First-principles data

r2SCAN + spin-orbit coupling gives n-type carriers in tetragonal silver indium diselenide (remark: The undoped crystal's own electrons and holes change the coefficient by 10 μV/K or more up to 10¹⁸ per cm³ at 600 K and up to 10¹⁸ at 900 K, and the second set's often at heavier doping and lower temperature too. Those values hang on the gap, and on giving electrons and holes the same relaxation time. r2SCAN usually makes a gap too narrow. HSE06 gives these bands a gap of 0.90 eV) a thermoelectric power at room temperature and a carrier density of 1e+18 cm⁻³ of -164 μV/K and a thermoelectric power at room temperature and a carrier density of 1e+19 cm⁻³ of -55 μV/K.

r2SCAN + spin-orbit coupling predicts that holes in GaTiSbO₆ [P4₂nm] has a thermoelectric power at room temperature and a carrier density of 1e+18 cm⁻³ of 550 μV/K, a thermoelectric power at room temperature and a carrier density of 1e+19 cm⁻³ of 354 μV/K, a thermoelectric power at room temperature and a carrier density of 1e+20 cm⁻³ of 169 μV/K and a thermoelectric power at room temperature and a carrier density of 1e+21 cm⁻³ of 44 μV/K.